r²SCAN+rVV10 gives tetragonal C16H8O10V2 (space group I4_122, no. 98) a density of 1.11 g/cm³.